Calculated properties

Within r2SCAN meta-GGA, Er2Pt (space group Fm-3m, No. 225) is found to have a formation energy of -1.01 eV/atom. LaYPd2 (space group Amm2, No. 38) was studied in DFT (PBEsol), where its formation energy equals -0.82 eV/atom. Within r2SCAN meta-GGA, PdAuSb2 (space group P-3m1, No. 164) is found to have a formation energy of -0.23 eV/atom. LaHo2Ni2 (space group C2/m, No. 12) was studied in r2SCAN meta-GGA, where its formation energy equals -0.31 eV/atom. Within r2SCAN+rVV10, TlPb2BiO4 (space group Cmm2, No. 35) is found to have a formation energy of -1.18 eV/atom. YbThIr (space group Cmcm, No. 63) was studied in r2SCAN+rVV10, where its formation energy equals -0.68 eV/atom. GdY2Zn3 (space group P4/mmm, No. 123) was studied in r2SCAN meta-GGA, where its formation energy equals -0.37 eV/atom. Within r2SCAN meta-GGA, SrPd6Sn (space group P4/mmm, No. 123) is found to have a formation energy of -0.43 eV/atom. Within HSE06+D3, Be2AsI (space group P-3m1, No. 164) is found to have a formation energy of -0.17 eV/atom. Nb2CSe2 (space group P-3m1, No. 164) was studied in r2SCAN+rVV10, where its formation energy equals -0.92 eV/atom. Within r2SCAN meta-GGA, LaBN2 (space group R-3c) is found to have a formation energy of -1.55 eV/atom. Within r2SCAN meta-GGA, Hf5Ge3Si (space group Pnma, No. 62) is found to have a formation energy of -0.79 eV/atom. Ti3Mo2Ga3 (space group P63/mcm, No. 193) was studied in r2SCAN meta-GGA, where its formation energy equals -0.39 eV/atom. Y2ON (space group P4/mmm) was studied in r2SCAN meta-GGA, where its formation energy equals -2.56 eV/atom. LaLu2Cu3Si3 (space group P-6m2, No. 187) was studied in r2SCAN meta-GGA, where its formation energy equals -0.68 eV/atom. Within r2SCAN+rVV10, Cs3As2I9 (space group P-3m1, No. 164) is found to have a formation energy of -0.94 eV/atom.